Computed values

## hydrogen interstitial near the interface between orthorhombic Hf<sub>0.5</sub>Zr<sub>0.5</sub>O<sub>2</sub>(100) and amorphous SiO<sub>2</sub>, 6.2 Å inside o-Hf<sub>0.5</sub>Zr<sub>0.5</sub>O<sub>2</sub> from interface #2, 1 O neighbours at charge +1, 1 Hf and 1 Zr neighbours at charge -1
r²SCAN results
remark: one site in one model; shallow levels aren't counted; its depth differs with its charge
most stable charge state for E<sub>F</sub> at the valence band maximum of orthorhombic Hf<sub>0.5</sub>Zr<sub>0.5</sub>O<sub>2</sub>: 1 e
favored charge state at E<sub>F</sub> = E<sub>C</sub> of orthorhombic Hf<sub>0.5</sub>Zr<sub>0.5</sub>O<sub>2</sub>: -1 e